{"formula": "gas-phase reaction AlH3 → AlH + H2", "xc": "transition-state theory on PBE0-D3(BJ)", "remark": "not checked against measurements", "log10 of the high-pressure rate constant in s⁻¹ (200 °C)": -13.9, "log10 of the high-pressure rate constant in s⁻¹ (300 °C)": -9.0, "log10 of the high-pressure rate constant in s⁻¹ (400 °C)": -5.5}
{"formula": "InGaZnO₄ in the amorphous state", "case": "O atom (bonded to 1 In, 1 Ga and 2 Zn; 3.56 Å from the defect) at an O vacancy (charge 0; the missing O was bonded to 1 In, 1 Ga and 2 Zn; nearest metals Ga at 1.8 Å, In at 2.3 Å, Zn at 2.5 Å, Zn at 2.5 Å and Zn at 3.2 Å)", "xc": "r²SCAN", "remark": "such values missed their lab check; a learned potential made the glass", "quadrupole coupling C_Q of ¹⁷O [MHz]": -2.22, "field-gradient asymmetry η": 0.76}
{"formula": "pristine TiN(100)", "case": "Si atom (bonded to 3 C and Cl) of intact adsorbed SiMe3Cl, adsorbate coverage of 0.86 per nm²", "xc": "RPBE ΔSCF on r2SCAN+rVV10 geometries", "remark": "not checked against measurements; at best metastable, as a reacted form is lower; the hole is probably overscreened in this small cell", "core-level Si 2p3/2 binding-energy shift (relative to Si bonded to 3 C and Cl in gaseous SiMe3Cl, after adding the adsorbate-free surface's work function) [eV]": -1.69}
{"formula": "AlH(CH₃)₂···CH₃OH precursor complex on the gas-phase protolysis pathway to Al(CH₃O)(CH₃)₂ + H₂", "case": "2S+1 = 1", "xc": "r2SCAN-D4//ωB97X-D3(BJ)", "remark": "not checked against measurements", "enthalpy at 298 K relative to the separated reactants [kJ/mol]": -85.3}